Calculated properties

Within DFT-HSE06, a vacancy of Al next to interstitial H in θ-Al2O3 in C2/m (charge -1, spin 1/2, on the Al site with 4 O at a mean 1.77 Å, about Cs symmetry, nucleus: Al with 4 O at 1.73 to 1.79 Å, 3.19 Å from the atom with the most spin) (remark: the sign means little, as η is near 1) is found to have a ²⁷Al nuclear quadrupole coupling constant (NQCC) of -5.13 MHz and a η_EFG of 0.96.

The (Sc_Al–Si_Al) defect complex in wurtzite AlN (charge 0, spin 1/2, about C1 symmetry, nucleus: Al with 4 N at 1.86 to 1.91 Å, 5.29 Å from the atom with the most spin) was studied in r2SCAN on HSE06 geometries, where its ²⁷Al nuclear quadrupole coupling constant (NQCC) equals 2.22 MHz and its spin-up minus spin-down electron count in the atom's Voronoi cell equals 0.012 electrons.